Relaxed structures from a DFT study of Ti substituting for Co at the coincidence interface of Si-terminated CoSi2(111) with Ti(0001)

They can include metastable forms and reference structures, such as a clean host or a free molecule. Learned potentials proposed many of the starting structures, and made any amorphous part.

A periodic cell (Co34Si70Ti49), relaxed in r2SCAN with the first 33 atoms held:
153
Lattice="9.3964 3.255 0 -7.5171 6.51 0 0 0 24.5495" pbc="T T T"
Ti -2.582 3.976 19.993
Ti -0.262 5.551 19.993
Ti -2.786 6.772 19.993
Ti 3.938 2.813 20.149
Ti 2.344 4.962 20.149
Ti 5.002 5.268 20.149
Ti 0.181 2.94 20.342
Ti -5.064 4.898 20.342
Ti -0.746 8.461 20.342
Ti 1.876 1.006 20.948
Ti 7.598 4.386 20.948
Ti 1.81 7.652 20.948
Si 1.96 3.298 22.224
Si 5.571 3.313 22.224
Si 3.753 6.433 22.224
Si 0.003 0.008 22.316
Si -1.723 3.297 22.284
Si -3.803 6.368 22.284
Si -0.104 6.634 22.284
Co 3.776 2.086 22.809
Co -1.877 5.433 22.825
Co 1.795 5.466 22.809
Co 5.712 5.491 22.809
Co 0.103 2.148 22.915
Co -5.711 5.361 22.915
Co -0.022 8.79 22.915
Si -3.765 4.341 23.73
Si 0.013 4.343 23.73
Si 3.761 4.348 23.66
Si -1.878 7.614 23.73
Si 1.922 1.044 23.759
Si 7.541 4.407 23.759
Si 1.82 7.592 23.759
Si 3.764 2.164 0.636
Si -1.878 5.432 0.637
Si 1.865 5.432 0.637
Si 5.645 5.441 0.637
Si 0.024 2.181 0.685
Si -5.645 5.408 0.683
Si -0.017 8.708 0.684
Co -3.75 4.345 1.433
Co 3.755 4.342 1.359
Co -0.003 4.353 1.44
Co -1.884 7.597 1.44
Co 1.858 7.588 1.444
Co 1.9 1.081 1.452
Co 7.512 4.371 1.452
Si -0.003 0.005 2.211
Si -1.88 3.275 2.223
Si 1.884 3.263 2.203
Si 5.627 3.266 2.199
Si -3.747 6.506 2.218
Si -0.015 6.511 2.218
Si 3.755 6.505 2.18
Si 1.881 1.089 3.744
Si -3.756 4.344 3.727
Si -0.007 4.342 3.74
Si 3.75 4.34 3.682
Si 7.516 4.347 3.745
Si -1.882 7.602 3.743
Si 1.871 7.606 3.73
Co -0.001 0.005 4.511
Co -1.887 3.256 4.53
Co 1.881 3.258 4.503
Co 5.621 3.272 4.497
Co -3.761 6.506 4.519
Co 0.005 6.516 4.519
Co 3.751 6.506 4.459
Si -0.003 2.172 5.273
Si 3.755 2.166 5.271
Si -5.643 5.441 5.271
Si -1.876 5.43 5.27
Si 1.864 5.413 5.277
Si 5.638 5.426 5.284
Si -0.014 8.692 5.253
Si 3.741 6.522 6.639
Si 0.006 0.017 6.795
Si -1.891 3.248 6.814
Si 1.846 3.249 6.785
Si 5.64 3.272 6.778
Si -3.757 6.514 6.803
Si 0.001 6.507 6.8
Co -0.019 2.17 7.589
Co 3.755 2.15 7.599
Co -5.637 5.402 7.611
Co -1.848 5.436 7.583
Co 1.887 5.424 7.633
Co 5.591 5.458 7.646
Co -0.032 8.707 7.557
Si 3.747 4.217 8.211
Si 1.851 1.101 8.341
Si 1.748 7.676 8.296
Si -0.025 4.319 8.385
Si 7.503 4.349 8.356
Si -3.632 4.447 8.364
Si -1.865 7.585 8.368
Ti 3.743 6.526 9.124
Si 0.031 8.655 9.829
Si -0.062 2.152 9.867
Si 3.79 2.164 9.857
Si 1.755 5.272 9.935
Si -1.877 5.423 9.887
Si -5.607 5.637 9.902
Si 5.74 5.394 9.954
Co 1.858 1.192 10.715
Co 7.471 4.262 10.721
Co -1.798 7.574 10.735
Co 2.003 7.551 10.693
Co -0.089 4.258 10.801
Co -3.808 4.421 10.787
Si 5.373 3.324 11.329
Si 2.021 3.341 11.407
Si 0.127 6.398 11.384
Si -3.708 6.71 11.424
Si 1.884 9.745 11.41
Si -2.054 3.212 11.496
Si 3.807 6.246 11.614
Ti -0.14 8.551 12.494
Ti -5.461 5.456 12.629
Ti -0.121 2.221 12.699
Ti -1.863 5.493 12.785
Ti 2.367 1.627 13.349
Ti 6.676 4.446 13.286
Ti 4.934 1.827 13.443
Ti 3.716 4.361 13.37
Ti 0.923 4.651 13.372
Ti 2.034 7.008 13.376
Ti -3.904 3.44 13.535
Ti 1.814 9.519 14.178
Ti -1.74 3.949 15.209
Ti -0.347 6.365 15.17
Ti -3.169 6.307 15.269
Ti 6.603 2.427 15.419
Ti 0.692 3 15.441
Ti -5.276 4.642 15.443
Ti 3.309 2.884 15.596
Ti 5.263 4.783 15.644
Ti 2.568 5.685 15.6
Ti -1.41 1.307 15.826
Ti 1.707 0.712 15.924
Ti 1.688 8.518 16.459
Ti -3.649 3.424 17.434
Ti 0.912 4.835 17.513
Ti -2.718 8.144 17.5
Ti -1.795 5.44 17.672
Ti 3.705 4.32 17.918
Ti -1.043 2.712 18.001
Ti -4.612 6.048 17.95
Ti 0.106 7.467 18.009
Ti 1.926 2.177 18.233
Ti 6.601 3.764 18.153
Ti 2.969 6.969 18.162
Ti -0.003 0.032 18.995

A periodic cell (Co35Si70Ti48), relaxed in r2SCAN with the first 33 atoms held:
153
Lattice="9.3964 3.255 0 -7.5171 6.51 0 0 0 24.5495" pbc="T T T"
Ti -2.582 3.976 19.993
Ti -0.262 5.551 19.993
Ti -2.786 6.772 19.993
Ti 3.938 2.813 20.149
Ti 2.344 4.962 20.149
Ti 5.002 5.268 20.149
Ti 0.181 2.94 20.342
Ti -5.064 4.898 20.342
Ti -0.746 8.461 20.342
Ti 1.876 1.006 20.948
Ti 7.598 4.386 20.948
Ti 1.81 7.652 20.948
Si 1.96 3.298 22.224
Si 5.571 3.313 22.224
Si 3.753 6.433 22.224
Si 0.003 0.008 22.316
Si -1.723 3.297 22.284
Si -3.803 6.368 22.284
Si -0.104 6.634 22.284
Co 3.776 2.086 22.809
Co -1.877 5.433 22.825
Co 1.795 5.466 22.809
Co 5.712 5.491 22.809
Co 0.103 2.148 22.915
Co -5.711 5.361 22.915
Co -0.022 8.79 22.915
Si -3.765 4.341 23.73
Si 0.013 4.343 23.73
Si 3.761 4.348 23.66
Si -1.878 7.614 23.73
Si 1.922 1.044 23.759
Si 7.541 4.407 23.759
Si 1.82 7.592 23.759
Si 3.765 2.162 0.641
Si -1.877 5.431 0.641
Si 1.865 5.431 0.64
Si 5.648 5.442 0.641
Si 0.026 2.18 0.687
Si -5.646 5.41 0.686
Si -0.016 8.706 0.687
Co -3.75 4.347 1.441
Co 3.758 4.342 1.367
Co -0.001 4.351 1.442
Co -1.884 7.595 1.444
Co 1.902 1.082 1.455
Co 7.515 4.368 1.454
Co 1.858 7.586 1.452
Si 0 0.005 2.22
Si -1.878 3.274 2.228
Si 1.885 3.262 2.21
Si 5.63 3.263 2.203
Si -3.747 6.506 2.232
Si -0.015 6.509 2.226
Si 3.758 6.506 2.178
Si 1.882 1.093 3.75
Si -3.758 4.345 3.743
Si -0.005 4.34 3.744
Si 3.754 4.34 3.7
Si 7.524 4.345 3.749
Si 1.872 7.603 3.745
Si -1.883 7.599 3.752
Co 0.007 0.004 4.524
Co -1.882 3.255 4.534
Co 1.882 3.262 4.516
Co 5.631 3.271 4.502
Co -3.767 6.511 4.537
Co 0.004 6.509 4.527
Co 3.751 6.506 4.461
Si 0 2.172 5.272
Si 3.76 2.173 5.284
Si -5.64 5.421 5.285
Si -1.88 5.427 5.279
Si 1.876 5.422 5.29
Si 5.632 5.432 5.281
Si -0.005 8.686 5.262
Si 3.749 6.51 6.695
Si -1.893 3.254 6.821
Si 1.857 3.255 6.798
Si 5.629 3.268 6.785
Si -7.508 6.505 6.811
Si -3.76 6.499 6.825
Si 0.018 6.513 6.816
Co -0.008 2.168 7.581
Co 3.748 2.154 7.609
Co -5.641 5.349 7.635
Co -1.846 5.436 7.581
Co 1.923 5.439 7.649
Co 5.58 5.465 7.629
Co -0.032 8.708 7.557
Si 3.759 4.273 8.217
Si 1.797 7.642 8.326
Si 1.852 1.073 8.357
Si -0.018 4.326 8.384
Si 7.503 4.35 8.352
Si -3.682 4.403 8.358
Si -1.868 7.584 8.363
Co 3.767 6.41 9.203
Si 0.027 8.658 9.808
Si -0.066 2.151 9.857
Si 3.769 2.169 9.85
Si 1.79 5.33 9.902
Si -1.9 5.422 9.861
Si 5.72 5.418 9.883
Si -5.635 5.557 9.884
Co 1.975 7.556 10.649
Co 1.848 1.181 10.709
Co 7.463 4.263 10.711
Co -3.838 4.392 10.72
Co -1.819 7.586 10.72
Co -0.112 4.263 10.779
Si 2.003 3.362 11.336
Si 5.366 3.351 11.298
Si 0.11 6.4 11.332
Si -3.724 6.687 11.372
Si 1.872 9.74 11.386
Si -2.076 3.205 11.453
Si 3.767 6.345 11.527
Ti -0.159 8.546 12.463
Ti -5.475 5.502 12.638
Ti -0.125 2.237 12.661
Ti -1.874 5.491 12.74
Ti 2.367 1.681 13.3
Ti 3.706 4.397 13.31
Ti 6.681 4.443 13.278
Ti 0.918 4.67 13.328
Ti 2.035 7.031 13.35
Ti 4.919 1.848 13.418
Ti -3.943 3.435 13.471
Ti 1.788 9.545 14.16
Ti -0.354 6.36 15.149
Ti -1.767 3.949 15.177
Ti -3.171 6.307 15.246
Ti 6.604 2.429 15.402
Ti 0.678 3.012 15.404
Ti -5.278 4.643 15.426
Ti 3.301 2.914 15.56
Ti 5.254 4.794 15.609
Ti 2.561 5.696 15.566
Ti -1.416 1.316 15.823
Ti 1.728 0.725 15.877
Ti 1.694 8.533 16.448
Ti -3.656 3.422 17.427
Ti 0.912 4.831 17.501
Ti -2.733 8.145 17.477
Ti -1.8 5.439 17.655
Ti 3.702 4.321 17.904
Ti -4.617 6.049 17.94
Ti -1.052 2.716 18
Ti 0.099 7.468 17.995
Ti 6.592 3.767 18.145
Ti 1.921 2.173 18.218
Ti 2.959 6.967 18.153
Ti -0.006 0.03 18.993

A periodic cell (Co34Si70Ti49), relaxed in r2SCAN with the first 33 atoms held:
153
Lattice="9.3964 3.255 0 -7.5171 6.51 0 0 0 24.5495" pbc="T T T"
Ti -2.582 3.976 19.993
Ti -0.262 5.551 19.993
Ti -2.786 6.772 19.993
Ti 3.938 2.813 20.149
Ti 2.344 4.962 20.149
Ti 5.002 5.268 20.149
Ti 0.181 2.94 20.342
Ti -5.064 4.898 20.342
Ti -0.746 8.461 20.342
Ti 1.876 1.006 20.948
Ti 7.598 4.386 20.948
Ti 1.81 7.652 20.948
Si 1.96 3.298 22.224
Si 5.571 3.313 22.224
Si 3.753 6.433 22.224
Si 0.003 0.008 22.316
Si -1.723 3.297 22.284
Si -3.803 6.368 22.284
Si -0.104 6.634 22.284
Co 3.776 2.086 22.809
Co -1.877 5.433 22.825
Co 1.795 5.466 22.809
Co 5.712 5.491 22.809
Co 0.103 2.148 22.915
Co -5.711 5.361 22.915
Co -0.022 8.79 22.915
Si -3.765 4.341 23.73
Si 0.013 4.343 23.73
Si 3.761 4.348 23.66
Si -1.878 7.614 23.73
Si 1.922 1.044 23.759
Si 7.541 4.407 23.759
Si 1.82 7.592 23.759
Si 3.771 2.151 0.638
Si -1.871 5.418 0.637
Si 1.876 5.421 0.636
Si 5.652 5.428 0.637
Si 0.031 2.169 0.685
Si -5.639 5.397 0.684
Si -0.008 8.691 0.684
Co -3.745 4.328 1.431
Co 0.007 4.341 1.438
Co 3.765 4.33 1.369
Co -1.876 7.58 1.435
Co 1.906 1.069 1.451
Co 7.521 4.352 1.451
Co 1.87 7.574 1.451
Si 1.892 3.248 2.203
Si 5.639 3.246 2.197
Si -1.869 3.258 2.211
Si -3.741 6.487 2.21
Si -0.005 6.496 2.22
Si 3.765 6.49 2.198
Si 1.886 9.754 2.215
Si 1.898 1.057 3.741
Si -3.743 4.304 3.725
Si 0.026 4.314 3.736
Si 3.773 4.316 3.699
Si 7.536 4.313 3.746
Si -1.87 7.565 3.731
Si 1.882 7.568 3.744
Co -1.854 3.231 4.504
Co 1.907 3.224 4.507
Co 5.646 3.219 4.496
Co -3.745 6.468 4.501
Co 0.004 6.484 4.524
Co 3.765 6.478 4.495
Co 1.904 9.734 4.516
Si 5.653 5.389 5.231
Si 0.02 2.14 5.268
Si 3.776 2.136 5.277
Si -5.629 5.381 5.287
Si -1.855 5.386 5.29
Si 1.889 5.392 5.26
Si 0.017 8.656 5.266
Si -3.727 6.453 6.719
Si -1.841 3.222 6.776
Si 1.911 3.207 6.791
Si 5.656 3.194 6.785
Si 0.009 6.464 6.806
Si 3.75 6.465 6.775
Si 1.914 9.723 6.8
Co 5.667 5.358 7.525
Co 0.009 2.143 7.582
Co 3.784 2.059 7.618
Co -5.585 5.384 7.629
Co -1.871 5.386 7.637
Co 1.87 5.376 7.579
Co 0.047 8.653 7.58
Si -3.728 4.179 8.23
Si 3.767 4.291 8.224
Si 1.883 7.538 8.341
Si 1.796 1.1 8.356
Si 0.021 4.278 8.384
Si 7.546 4.292 8.36
Si -1.736 7.605 8.357
Ti -3.729 6.427 9.354
Si 5.672 5.346 9.767
Si -0.005 2.119 9.864
Si 3.755 2.312 9.856
Si -1.66 5.337 9.904
Si -5.829 5.364 9.864
Si 1.828 5.387 9.854
Si 0.054 8.681 9.88
Co 3.761 4.383 10.514
Co 7.512 4.323 10.742
Co 1.894 7.557 10.718
Co 1.87 1.096 10.763
Co -0.076 4.214 10.835
Co -1.738 7.543 10.765
Si 3.856 6.415 11.313
Si 5.564 3.245 11.357
Si -2.397 3.291 11.419
Si 1.935 3.305 11.39
Si 0.17 6.364 11.476
Si 1.912 9.718 11.52
Si -3.643 7.274 11.855
Ti -5.092 5.395 12.344
Ti -0.241 2.362 12.575
Ti -1.953 5.5 12.67
Ti -0.032 8.535 12.748
Ti 3.706 4.368 13.194
Ti 6.715 4.535 13.287
Ti 2.248 7.098 13.303
Ti 2.222 1.744 13.505
Ti 0.903 4.737 13.462
Ti 5.296 6.64 13.553
Ti 4.975 2.003 13.663
Ti -7.269 6.573 14.134
Ti -2.012 4.021 15.246
Ti -3.437 6.427 15.165
Ti -0.613 6.376 15.169
Ti 0.452 3.04 15.414
Ti -5.373 4.677 15.432
Ti 6.589 2.445 15.574
Ti 3.134 2.821 15.629
Ti 5.213 4.689 15.583
Ti 2.668 5.56 15.583
Ti -1.499 1.355 15.805
Ti 1.516 8 15.912
Ti 1.149 0.629 16.429
Ti 0.802 4.973 17.425
Ti 4.74 1.695 17.48
Ti -3.775 3.405 17.454
Ti -1.883 5.57 17.644
Ti -1.038 2.841 17.946
Ti 3.818 4.353 17.916
Ti -4.635 6.173 18.001
Ti 0.102 7.533 18.049
Ti 1.907 2.388 18.197
Ti 6.612 3.89 18.217
Ti 2.887 7.104 18.165
Ti -0.004 0.01 18.985

A periodic cell (Co35Si70Ti48), relaxed in r2SCAN with the first 33 atoms held:
153
Lattice="9.3964 3.255 0 -7.5171 6.51 0 0 0 24.5495" pbc="T T T"
Ti -2.582 3.976 19.993
Ti -0.262 5.551 19.993
Ti -2.786 6.772 19.993
Ti 3.938 2.813 20.149
Ti 2.344 4.962 20.149
Ti 5.002 5.268 20.149
Ti 0.181 2.94 20.342
Ti -5.064 4.898 20.342
Ti -0.746 8.461 20.342
Ti 1.876 1.006 20.948
Ti 7.598 4.386 20.948
Ti 1.81 7.652 20.948
Si 1.96 3.298 22.224
Si 5.571 3.313 22.224
Si 3.753 6.433 22.224
Si 0.003 0.008 22.316
Si -1.723 3.297 22.284
Si -3.803 6.368 22.284
Si -0.104 6.634 22.284
Co 3.776 2.086 22.809
Co -1.877 5.433 22.825
Co 1.795 5.466 22.809
Co 5.712 5.491 22.809
Co 0.103 2.148 22.915
Co -5.711 5.361 22.915
Co -0.022 8.79 22.915
Si -3.765 4.341 23.73
Si 0.013 4.343 23.73
Si 3.761 4.348 23.66
Si -1.878 7.614 23.73
Si 1.922 1.044 23.759
Si 7.541 4.407 23.759
Si 1.82 7.592 23.759
Si 3.771 2.159 0.638
Si -1.869 5.424 0.639
Si 1.876 5.426 0.637
Si 5.652 5.431 0.639
Si 0.029 2.176 0.686
Si -5.642 5.401 0.685
Si -0.005 8.698 0.685
Co 1.902 1.077 1.45
Co -3.745 4.332 1.433
Co 0.008 4.347 1.44
Co 3.766 4.337 1.371
Co -1.873 7.59 1.436
Co 7.522 4.359 1.453
Co 1.869 7.578 1.453
Si -1.868 3.264 2.216
Si 1.894 3.255 2.207
Si 5.64 3.254 2.203
Si -7.51 6.505 2.219
Si -3.741 6.497 2.186
Si -0.003 6.503 2.229
Si 3.765 6.495 2.204
Si 1.898 1.071 3.74
Si -3.745 4.313 3.73
Si 0.028 4.328 3.739
Si 3.774 4.332 3.703
Si -1.864 7.583 3.734
Si 1.881 7.578 3.748
Si 7.539 4.331 3.751
Co 1.907 3.239 4.512
Co 5.65 3.241 4.503
Co -1.854 3.252 4.513
Co -7.491 6.492 4.521
Co -3.741 6.481 4.465
Co 0.004 6.496 4.538
Co 3.765 6.492 4.506
Si 3.781 2.146 5.261
Si 0.02 2.155 5.272
Si -5.62 5.401 5.278
Si -1.864 5.408 5.293
Si 1.887 5.405 5.264
Si 5.656 5.408 5.25
Si 0.019 8.67 5.272
Si -3.73 6.479 6.693
Si -1.861 3.246 6.788
Si 1.907 3.221 6.797
Si 5.67 3.204 6.793
Si -7.462 6.5 6.808
Si -0.003 6.48 6.824
Si 3.757 6.484 6.786
Co 3.794 2.055 7.6
Co -0.003 2.18 7.578
Co -5.54 5.423 7.628
Co 1.872 5.396 7.582
Co 5.657 5.376 7.55
Co 0.072 8.672 7.577
Co -1.922 5.424 7.655
Si 3.762 4.288 8.236
Si 1.821 1.113 8.341
Si -3.733 4.23 8.263
Si -0.011 4.316 8.396
Si 7.55 4.306 8.361
Si -1.747 7.616 8.361
Si 1.916 7.569 8.35
Co -3.712 6.435 9.208
Si 0.01 2.11 9.846
Si 3.789 2.234 9.826
Si 5.672 5.343 9.78
Si -5.714 5.388 9.843
Si -1.8 5.367 9.915
Si 1.836 5.388 9.851
Si 0.08 8.677 9.865
Co 3.753 4.354 10.526
Co 1.938 1.038 10.682
Co 7.526 4.311 10.745
Co -1.75 7.527 10.708
Co 1.94 7.566 10.711
Co -0.111 4.221 10.807
Si 5.566 3.232 11.319
Si 1.929 3.262 11.333
Si 3.887 6.419 11.276
Si -2.39 3.291 11.415
Si 0.164 6.365 11.421
Si -7.433 6.456 11.516
Si -3.616 7.103 11.711
Ti -5.089 5.347 12.411
Ti -0.226 2.346 12.538
Ti -0.052 8.529 12.684
Ti -1.882 5.459 12.763
Ti 3.699 4.336 13.181
Ti 6.722 4.527 13.284
Ti 2.236 7.081 13.283
Ti 2.238 1.632 13.415
Ti 0.915 4.709 13.426
Ti 4.93 1.908 13.586
Ti 5.309 6.621 13.557
Ti -7.306 6.567 14.136
Ti -0.6 6.329 15.189
Ti -3.426 6.385 15.203
Ti -2.016 3.976 15.28
Ti 0.446 2.992 15.373
Ti 4.01 7.905 15.436
Ti 6.554 2.405 15.509
Ti 3.122 2.79 15.578
Ti 5.194 4.66 15.564
Ti 2.654 5.531 15.565
Ti 7.881 4.556 15.826
Ti 1.499 7.981 15.901
Ti 1.146 0.602 16.428
Ti 0.794 4.933 17.421
Ti 4.733 1.678 17.466
Ti -3.791 3.367 17.458
Ti -1.893 5.542 17.667
Ti 3.81 4.334 17.905
Ti -1.041 2.807 17.951
Ti -4.637 6.151 18.001
Ti 0.083 7.515 18.032
Ti 1.91 2.368 18.183
Ti 6.589 3.866 18.21
Ti 2.868 7.093 18.165
Ti 9.386 3.255 18.984

A periodic cell (Co34Si70Ti49), relaxed in r2SCAN with the first 33 atoms held:
153
Lattice="9.3964 3.255 0 -7.5171 6.51 0 0 0 24.5495" pbc="T T T"
Ti -2.582 3.976 19.993
Ti -0.262 5.551 19.993
Ti -2.786 6.772 19.993
Ti 3.938 2.813 20.149
Ti 2.344 4.962 20.149
Ti 5.002 5.268 20.149
Ti 0.181 2.94 20.342
Ti -5.064 4.898 20.342
Ti -0.746 8.461 20.342
Ti 1.876 1.006 20.948
Ti 7.598 4.386 20.948
Ti 1.81 7.652 20.948
Si 1.96 3.298 22.224
Si 5.571 3.313 22.224
Si 3.753 6.433 22.224
Si 0.003 0.008 22.316
Si -1.723 3.297 22.284
Si -3.803 6.368 22.284
Si -0.104 6.634 22.284
Co 3.776 2.086 22.809
Co -1.877 5.433 22.825
Co 1.795 5.466 22.809
Co 5.712 5.491 22.809
Co 0.103 2.148 22.915
Co -5.711 5.361 22.915
Co -0.022 8.79 22.915
Si -3.765 4.341 23.73
Si 0.013 4.343 23.73
Si 3.761 4.348 23.66
Si -1.878 7.614 23.73
Si 1.922 1.044 23.759
Si 7.541 4.407 23.759
Si 1.82 7.592 23.759
Si 3.771 2.175 0.635
Si -1.871 5.439 0.637
Si 1.875 5.442 0.635
Si 5.654 5.45 0.635
Si 0.031 2.188 0.683
Si -5.639 5.419 0.683
Si -0.008 8.713 0.681
Co 1.909 1.094 1.449
Co -3.747 4.353 1.434
Co 0.008 4.363 1.435
Co 3.766 4.357 1.364
Co 7.522 4.376 1.442
Co -1.877 7.604 1.433
Co 1.868 7.598 1.449
Si 0.007 0.017 2.208
Si -1.868 3.285 2.205
Si 1.895 3.277 2.196
Si 5.638 3.276 2.184
Si -3.74 6.517 2.214
Si -0.006 6.522 2.212
Si 3.763 6.519 2.194
Si 1.897 1.108 3.74
Si -3.736 4.368 3.732
Si 0.027 4.375 3.734
Si 3.776 4.37 3.691
Si 7.539 4.371 3.728
Si -1.873 7.62 3.727
Si 1.894 7.621 3.74
Co 0.014 0.028 4.506
Co -1.849 3.281 4.495
Co 1.912 3.282 4.495
Co 5.653 3.287 4.474
Co -3.746 6.534 4.514
Co 3.779 6.533 4.494
Co 0.007 6.552 4.509
Si 1.89 5.457 5.244
Si 0.031 2.202 5.253
Si 3.773 2.189 5.271
Si -5.625 5.45 5.264
Si -1.863 5.449 5.262
Si 5.66 5.469 5.254
Si 0.024 8.708 5.278
Si 5.662 3.302 6.68
Si 0.026 0.012 6.782
Si -1.845 3.3 6.768
Si 1.915 3.282 6.78
Si -3.747 6.546 6.793
Si 0.006 6.555 6.79
Si 3.785 6.561 6.778
Co 1.862 5.48 7.55
Co 0.06 2.212 7.564
Co 3.831 2.202 7.612
Co -1.87 5.431 7.577
Co -5.618 5.463 7.578
Co 5.682 5.469 7.579
Co 0 8.729 7.627
Si 3.694 4.442 8.197
Si 7.651 4.445 8.245
Si 1.909 1.109 8.34
Si -1.846 7.487 8.349
Si 1.922 7.627 8.339
Si -3.759 4.424 8.363
Si 0.008 4.372 8.351
Ti 5.697 3.313 9.235
Si 0.011 2.188 9.806
Si 1.875 5.448 9.816
Si 3.631 2.099 9.89
Si -5.635 5.485 9.86
Si -1.882 5.451 9.872
Si 5.578 5.714 9.854
Si 0.165 8.539 9.896
Co 3.804 4.383 10.49
Co 1.792 1.126 10.727
Co -0.096 4.265 10.717
Co 1.948 7.617 10.736
Co -3.774 4.507 10.81
Co -1.793 7.605 10.768
Si 1.96 3.409 11.31
Si -2.085 3.151 11.39
Si 0.158 6.341 11.403
Si 3.751 6.456 11.394
Si 9.323 3.268 11.511
Si -3.713 6.735 11.49
Si 5.246 3.152 11.778
Ti -0.056 2.376 12.504
Ti -0.155 8.473 12.614
Ti -5.481 5.496 12.702
Ti -1.846 5.381 12.766
Ti 2.356 1.74 13.281
Ti 3.709 4.388 13.311
Ti 6.947 4.493 13.298
Ti 5.457 6.617 13.412
Ti 2.048 6.972 13.357
Ti 0.941 4.616 13.474
Ti -2.695 8.069 13.676
Ti 9.193 3.394 14.154
Ti -1.827 3.574 15.175
Ti -3.255 5.958 15.26
Ti -0.501 6.072 15.306
Ti 0.662 2.822 15.441
Ti 4.096 7.657 15.471
Ti -0.859 8.719 15.459
Ti 5.483 4.635 15.559
Ti 2.727 5.456 15.59
Ti 3.348 2.832 15.682
Ti -5.683 7.075 15.816
Ti 1.606 7.9 15.942
Ti 8.394 4.032 16.452
Ti -2.728 7.935 17.416
Ti -3.763 3.278 17.477
Ti 0.918 4.78 17.514
Ti -1.919 5.328 17.695
Ti 3.777 4.43 17.906
Ti -1.094 2.681 18.016
Ti -4.651 6.056 18.007
Ti 0.022 7.483 17.982
Ti 1.826 2.16 18.164
Ti 6.411 3.707 18.154
Ti 2.801 7.01 18.237
Ti -7.492 6.497 18.992

A periodic cell (Co35Si70Ti48), relaxed in r2SCAN with the first 33 atoms held:
153
Lattice="9.3964 3.255 0 -7.5171 6.51 0 0 0 24.5495" pbc="T T T"
Ti -2.582 3.976 19.993
Ti -0.262 5.551 19.993
Ti -2.786 6.772 19.993
Ti 3.938 2.813 20.149
Ti 2.344 4.962 20.149
Ti 5.002 5.268 20.149
Ti 0.181 2.94 20.342
Ti -5.064 4.898 20.342
Ti -0.746 8.461 20.342
Ti 1.876 1.006 20.948
Ti 7.598 4.386 20.948
Ti 1.81 7.652 20.948
Si 1.96 3.298 22.224
Si 5.571 3.313 22.224
Si 3.753 6.433 22.224
Si 0.003 0.008 22.316
Si -1.723 3.297 22.284
Si -3.803 6.368 22.284
Si -0.104 6.634 22.284
Co 3.776 2.086 22.809
Co -1.877 5.433 22.825
Co 1.795 5.466 22.809
Co 5.712 5.491 22.809
Co 0.103 2.148 22.915
Co -5.711 5.361 22.915
Co -0.022 8.79 22.915
Si -3.765 4.341 23.73
Si 0.013 4.343 23.73
Si 3.761 4.348 23.66
Si -1.878 7.614 23.73
Si 1.922 1.044 23.759
Si 7.541 4.407 23.759
Si 1.82 7.592 23.759
Si 3.767 2.17 0.639
Si -1.875 5.434 0.64
Si 1.869 5.439 0.639
Si 5.648 5.448 0.64
Si 0.029 2.186 0.688
Si -5.642 5.415 0.687
Si -0.01 8.708 0.685
Co -3.75 4.349 1.44
Co 0.003 4.359 1.442
Co 3.757 4.353 1.37
Co 7.518 4.374 1.449
Co -1.88 7.598 1.438
Co 1.904 1.091 1.454
Co 1.866 7.593 1.454
Si 0.004 0.012 2.219
Si -1.873 3.281 2.219
Si 1.888 3.272 2.211
Si 5.632 3.271 2.178
Si -3.745 6.512 2.225
Si -0.007 6.517 2.223
Si 3.76 6.514 2.208
Si 1.883 1.098 3.749
Si -3.747 4.362 3.741
Si 0.011 4.364 3.747
Si 3.762 4.359 3.703
Si 7.531 4.362 3.74
Si -1.88 7.611 3.736
Si 1.888 7.612 3.748
Co 0.003 0.016 4.521
Co -1.868 3.269 4.516
Co 1.894 3.267 4.517
Co 5.644 3.276 4.461
Co -3.757 6.528 4.53
Co 0.002 6.542 4.524
Co 3.771 6.524 4.513
Si 0.012 2.187 5.284
Si 3.769 2.187 5.279
Si -5.635 5.44 5.273
Si -1.872 5.441 5.273
Si 1.882 5.445 5.259
Si 5.646 5.444 5.271
Si 0.006 8.703 5.289
Si 5.644 3.28 6.694
Si 0.005 0.008 6.802
Si -1.862 3.267 6.795
Si 1.897 3.279 6.806
Si -3.75 6.54 6.814
Si 3.773 6.54 6.802
Si -0.022 6.556 6.813
Co 0.039 2.19 7.601
Co 3.832 2.211 7.626
Co -1.884 5.41 7.578
Co 5.666 5.402 7.613
Co -5.629 5.455 7.582
Co 1.843 5.483 7.558
Co -0.039 8.742 7.641
Si 3.69 4.416 8.221
Si 7.595 4.4 8.306
Si 1.912 1.112 8.378
Si -3.766 4.387 8.371
Si 0.001 4.36 8.361
Si -1.858 7.515 8.362
Si 1.882 7.636 8.357
Co 5.709 3.286 9.155
Si -0.021 2.159 9.845
Si 1.88 5.451 9.819
Si 5.635 5.59 9.844
Si 3.701 2.139 9.894
Si -5.63 5.484 9.852
Si -1.868 5.458 9.856
Si 0.079 8.666 9.913
Co 3.839 4.366 10.474
Co -0.055 4.281 10.718
Co -1.791 7.65 10.727
Co 1.917 7.659 10.722
Co 1.796 1.117 10.753
Co -3.746 4.487 10.772
Si -2.053 3.107 11.337
Si 2.01 3.382 11.312
Si 3.77 6.474 11.298
Si 0.145 6.369 11.354
Si -3.701 6.735 11.434
Si 5.638 3.348 11.518
Si 9.248 3.331 11.527
Ti -0.018 2.454 12.531
Ti -5.476 5.477 12.621
Ti -1.852 5.378 12.705
Ti -0.099 8.383 12.731
Ti 3.814 4.333 13.223
Ti 2.359 1.689 13.319
Ti 7.085 4.47 13.349
Ti 5.489 6.584 13.327
Ti 2.175 6.93 13.314
Ti 0.99 4.66 13.456
Ti -2.626 8.199 13.501
Ti -0.096 0.116 14.149
Ti -1.846 3.646 15.175
Ti -3.229 6.069 15.192
Ti -0.505 6.117 15.255
Ti 0.666 2.841 15.421
Ti 4.144 7.697 15.403
Ti 5.507 4.662 15.515
Ti 2.792 5.445 15.535
Ti -0.881 8.748 15.474
Ti 3.385 2.835 15.621
Ti -5.676 7.087 15.866
Ti 1.61 7.863 15.892
Ti 8.41 4.032 16.427
Ti -2.742 7.968 17.436
Ti -3.782 3.304 17.47
Ti 0.917 4.827 17.466
Ti -1.912 5.352 17.66
Ti 3.771 4.421 17.894
Ti -1.095 2.694 18.001
Ti -4.631 6.069 18.017
Ti 0.033 7.504 17.981
Ti 6.424 3.728 18.143
Ti 1.841 2.185 18.158
Ti 2.803 7.021 18.218
Ti -7.489 6.508 18.987
